Computed values

fluorinated rutile TiO2(110) surface (5.2 terminal F/nm², 5.2 bridging F/nm²), surface F atom (bonded to 2 Ti; 0.6 Å below the surface's top heavy atom; one of 6 alike); r2SCAN+rVV10 (remark: one of several forms of this termination; the surface is metastable, as it has a lower form); F-Ti bond distance: 1.97 Å